DFT results

Calculations on P6$_{3}$/mmc Ti$_{3}$AlC$_{2}$(0001) deposited on R$\bar{3}$m Ba$_{2}$NF(0001) with r²SCAN+rVV10 (remark: this method failed a lab check: work of separation) yield a work of separation of 1.68 J m⁻².
Calculations on Zr$_{2}$TaTe$_{6}$ [C2/m, #12] with DFT (r2SCAN) yield a density of 6.71 g cm⁻³, a decomposition energy ΔE$_{d}$ (compound minus competing phases) of 29 meV/atom, an E$_{coh}$ of 4.48 eV/atom and a DOS at E$_{F}$ of 0.40 per eV per atom.
Calculations on MgI2 on PtSeS with r²SCAN+rVV10 yield an interlayer adhesion energy of 11.2 meV/Å², an interface spacing of 3.58 Å and an interface dipole of -0.160 eV.
Calculations on I4/mcm CuAl$_{2}$(101) deposited on C2/m Al$_{2}$O$_{3}$(100) with r²SCAN+rVV10 with HSE06 band edges (remark: this method failed a lab check: a barrier's change between two metals on one substrate) yield an electron barrier height of 2.31 eV and a hole barrier height of 4.33 eV.